DFT results

| compound | space group | functional | formation energy from the elements [eV/atom] |
|---|---|---|---|
| vacancy-ordered double perovskite rubidium hexabromostannate(IV) | #225 | r2SCAN, corrected for spin-orbit coupling | -1.39 |